Computed values

According to r²SCAN, Sr2Tl2NP in Pmmm (at 0.5 GPa) has a lattice parameter along the a axis of 4.531 Å, a cell length b of 4.968 Å, a unit cell dimension c of 7.385 Å, a density ρ of 6.283 g/cm^3, a nearest-neighbor distance averaged over all atoms of 2.581 Å and a shortest center-to-vertex distance in the Sr coordination polyhedron of 2.995 Å.
According to GGA-PBE, ZrFe$_2$PbO$_6$ in #146 (+1% uniaxial strain along [0001]) has a lattice parameter along the a axis of 5.445 Å, a unit cell dimension c of 14.45 Å, a density ρ of 6.798 g/cm^3, a nearest-neighbor distance averaged over all atoms of 2.029 Å, a shortest center-to-vertex distance in the Fe coordination polyhedron of 1.929 Å and a distance from iron to the furthest atom in its first coordination sphere of 2.168 Å.
According to GGA-PBEsol, B$_2$NP in #156 (+1% uniaxial strain along [0001]) has a lattice parameter along the a axis of 2.872 Å, a unit cell dimension c of 4.901 Å, a density ρ of 3.158 g/cm^3, a nearest-neighbor distance averaged over all atoms of 1.695 Å, a shortest center-to-vertex distance in the P coordination polyhedron of 1.847 Å and a distance from phosphorus to the furthest atom in its first coordination sphere of 1.995 Å.
At the rev-vdW-DF2 level, Sn2Si4C3Ge3 in P3m1 shows a lattice parameter along the a axis of 3.384 Å, a unit cell dimension c of 21.19 Å, a density ρ of 4.771 g/cm^3, a nearest-neighbor distance averaged over all atoms of 2.133 Å, a shortest center-to-vertex distance in the Sn coordination polyhedron of 2.098 Å and a distance from tin to the furthest atom in its first coordination sphere of 2.279 Å.